SrCuScTe3 (space group Pnma) by r²SCAN -> density 5.71 g/cm³, cohesive energy 4.06 eV/atom
LaZn2PN4 (space group I-42m) by rev-vdW-DF2 -> density 6.18 g/cm³, energy above competing phases -62 meV/atom